Calculated properties

- Ca$_3$Y$_3$P$_3$TeS$_2$ in No. 8: AM05 (remark: doubtful: it includes the strain energy of another functional's geometry) mixing energy relative to CaYPTe and CaYPS in the R3m structure 23.50 meV per atom